Computed values

Task: estimate the optB88-vdW//rev-vdW-DF2 result for surface-bound SiCl₃N(C(CH₃)(NCH(CH₃)₂))(CH(CH₃)₂) on the Si-terminated (111) facet of CoSi₂ (remark: the same calculation in rev-vdW-DF2 missed its lab check on binding energies; a lower, chelated state may have been missed).
Answer: harmonic-oscillator adsorption free energy at 10 Pa, 200 °C 0.78 eV, harmonic-oscillator adsorption free energy at 10 Pa, 300 °C 1.07 eV and harmonic-oscillator adsorption free energy at 10 Pa, 400 °C 1.35 eV

Task: estimate the r2SCAN result for F_O in amorphous In-Zn oxide (In:Zn = 5:1) (charge -1, as a fluoride ion, with two electrons trapped near it, with F bonded to In at 2.35 Å, Zn at 2.39 Å, In at 2.49 Å, In at 2.52 Å) (remark: a learned potential made the glass; the ion has left its site, so it's more like an interstitial near a neutral vacancy; in a larger cell the conduction band may take its electrons).
Answer: harmonic wavenumber of the highest localised defect vibration (host immobilised) 264 1/cm and atoms-in-molecules (AIM) charge on that fluorine atom -0.84 e

Task: estimate the HSE06 result for the Si_Ga-Oᵢ associate in monoclinic Ga₂O₃ (charge 0, spin 1/2, on the Ga site with 4 O at a mean 1.84 Å, about C1 symmetry, nucleus: Ga with 6 O at 1.93 to 2.12 Å, 2.6 Å from the atom with the most spin) (remark: this charge is never the stable one; the isotropic part lacks core polarization).
Answer: smallest-magnitude principal value of the ⁶⁹Ga hyperfine tensor -20.4 MHz, middle principal value of A(⁶⁹Ga) by magnitude -21.1 MHz and gallium-69 hyperfine parameter along the principal axis of strongest coupling -22.3 MHz

Q: What does r2SCAN+rVV10 give for monoclinic (P21/c) Hf0.5Zr0.5O2 with Gd on 12.5% of the cation sites and compensating vacancies on 3.12% of the O sites (stress-free, one quasi-random Hf14Zr14Gd4O62 cell)?
A: The effective coordination number (ECN) of O is 3.4 and the mean bond length at O sites is 2.142 Å.

Task: estimate the r2SCAN + T-matrix and Boltzmann transport result for the point defect Cr_Al in AlN (charge +1, 2 unpaired electrons, no free-carrier scattering, 1e20 defects/cm³) (remark: this method missed its lab check on dopants that give free carriers; leaves out scattering by the defect's spin or reorientation).
Answer: mean inverse phonon lifetime at 2 THz from the defect mass difference alone 0.11 ns⁻¹, mean inverse phonon lifetime at 3 THz from the defect mass difference alone 0.63 ns⁻¹, mean inverse phonon lifetime at 4 THz from the defect mass difference alone 2.6 ns⁻¹, mean inverse phonon lifetime at 6 THz from the defect mass difference alone 35 ns⁻¹, mean inverse phonon lifetime at 8 THz from the defect mass difference alone 49 ns⁻¹ and mean inverse phonon lifetime at 12 THz from the defect mass difference alone 37 ns⁻¹

Q: What does harmonic transition-state theory on r2SCAN+rVV10//rev-vdW-DF2 give for the decomposition of surface-bound H₂O to surface-bound OH and H on Ir(111) with 5.8 coadsorbed O atoms per nm² (1.03 nm² cell) (remark: the same calculation in rev-vdW-DF2 missed its lab check on clean surfaces' barriers)?
A: The log10 of the forward rate constant in s⁻¹ at 200 °C is 2.0, the log10 of the forward rate constant in s⁻¹ at 300 °C is 3.8, the log10 of the forward rate constant in s⁻¹ at 400 °C is 5.1 and the log10(k_rev/s⁻¹) at 300 °C, per site at unit coverages is 6.9.

Task: estimate the HSE06 result for Rh₃InPbS₂ in R3̄m (r2SCAN structure).
Answer: resistivity–mean free path product for transport along a, constant-λ approximation 52.0 ×10⁻¹⁶ Ω m², ρλ along the c axis at constant λ 156 ×10⁻¹⁶ Ω m² and ρλ (constant λ, from direction-averaged σ) 66.9 ×10⁻¹⁶ Ω m²

Task: estimate the PBEsol result for S on O's site in ZnInGaO4 in R3m (ordered model, (1 Ga + 3 Zn)-coordinated O site, neutral) (remark: its small supercell probably lowers the symmetry).
Answer: sulfur–zinc distance for the 3 closest zinc neighbors 2.22 Å, force constant k of the S–Zn stretch (3 nearest Zn atoms) 7.1 eV/Å², nearest-neighbor S–Ga distance 2.28 Å and spring constant for stretching between sulfur and the closest gallium atom 6.9 eV/Å²